First-principles data

Crystal	System	Method	Remark	Core-level Zn 2p3/2 binding-energy shift (relative to the substrate's own line) [eV]	Initial-state part of the Zn 2p3/2 shift (relative to the substrate's own line) [eV]	Final-state (screening) part of the Zn 2p3/2 shift (relative to the substrate's own line) [eV]
a-InGaZnO$_{4}$ (6.9 OH/nm²)	surface Zn atom (bonded to 5 O; 3.2 Å below the adsorbate-free surface's top heavy atom) beside the adsorbed product of the step O-H* + O-AlMeCl* → (O)2AlCl* + CH4 (earlier: AlMe2Cl monomer binds at O-H and loses Me as CH4), coverage 0.86 per nm²	r2SCAN ΔSCF on r2SCAN+rVV10 geometries	its lab check passed, but had no case like this; one small patch, and a learned potential made the glass; the surface is metastable, as it has a lower form; the product may have lower forms	0.21	-0.20	0.41
ZnO(10$\bar{1}$0) (wurtzite), fluorinated, 11.9 F per square nanometre	surface Zn atom (bonded to 2 O and F, and to Cl of the adsorbate; 1.2 Å below the adsorbate-free surface's top heavy atom) beside reacted SiMe3Cl (split into C3H9Si (on F) and Cl (on Zn)), coverage 0.75 per nm²	r2SCAN ΔSCF on r2SCAN+rVV10 geometries	its lab check passed, but had no case like this; the surface is metastable, as it has a lower form; other products may be lower	0.26	-0.18	0.44